First-principles data

At the DFT-HSE06 level, the As–vacancy complex (As_Ga–V_Ga) in zincblende GaAs (charge -2, spin 1/2, about Cs symmetry, nucleus: As with 2 Ga at 2.47 Å and 1 As at 2.50 Å, 4.36 Å from the atom with the most spin) (remark: the isotropic part lacks core polarization; in a test radical the isotropic part was over 25% off the all-electron value) shows an isotropic part of the ⁷⁵As hyperfine interaction of -44.6 MHz and an axial hyperfine interaction parameter b for ⁷⁵As (where A∥ = a + 2b) of 43.3 MHz.